DFT results

formula  symmetry  theory  largest atomic moment [μB]  magnetisation [T]  lead of parallel spins over the best other order [meV per magnetic atom]
rhombohedral InGaV$_2$O$_6$  R3  r2SCAN+U  1.54  0.00  -7